Simulation summary

1. 3C-SiC [F-43m], Ag on Si's site, 3C polytype, charge 0, spin 3/2, about Td symmetry, nucleus: Si with 4 C at 1.89 Å, 5.34 Å from the atom with the most spin, mean of 12 alike: DD-PBE0 on HSE06 geometries net unpaired spin inside the atomic Voronoi polyhedron 0.000 electrons